DFT results

We ran r2SCAN+rVV10 on a slab model of the orthorhombic Pca21 HfO₂ (100) surface (free-standing, 6 cation layers) (polar axis along c, each face with 1 × (2 N substituted for 3 O) per 25 Å² surface cell) (remark: not checked against measurements) and found that its ECoN in cation layer 1 from the surface (mean of both sides) is 4.9, its ECoN in cation layer 2 from the surface (mean of both sides) is 5.8 and its ECoN in cation layer 3 from the surface (mean of both sides) is 6.9. When a slab model of the orthorhombic Pca21 Hf₀.₅Zr₀.₅O₂ (100) surface (free-standing, 6 cation layers) (both faces modified, each with 1 × (2 Cl replacing one O) per 26 Å² cell, Hf and Zr occupying alternate planes, polar along c) is calculated with r2SCAN+rVV10 (remark: not checked against measurements), the effective coordination number (ECN) in cation layer 1, counting from the positively polarised face is 5.4, the effective coordination number (ECN) in cation layer 2, counting from the positively polarised face is 6.9, the effective coordination number (ECN) in cation layer 3, counting from the positively polarised face is 6.8, the effective coordination number (ECN) in cation layer 4, counting from the positively polarised face is 6.8, the effective coordination number (ECN) in cation layer 5, counting from the positively polarised face is 6.9 and the effective coordination number (ECN) in cation layer 6, counting from the positively polarised face is 5.3. We ran r2SCAN+rVV10 on a free-standing (110) slab of cubic (Fm-3m) ZrO₂ with 3 cation layers (adsorbate-free, no symmetry breaking allowed) (remark: not checked against measurements; keeps its phase only while its symmetry is held) and found that its ECoN in cation layer 1 from the surface (mean of both sides) is 5.9 and its ECoN in cation layer 2 from the surface (mean of both sides) is 8.0. We ran r2SCAN+rVV10 on a substrate-free film of 2 cation layers cut parallel to (0001) from a wurtzite-type AlN crystal (P63mc) (bare, faces named by its polarization as cut) (remark: not checked against measurements; the film left that phase as it relaxed, and what it became depends on the search) and found that its effective coordination number (ECN) in cation layer 1, counting from the positively polarised face is 3.3 and its effective coordination number (ECN) in cation layer 2, counting from the positively polarised face is 3.3.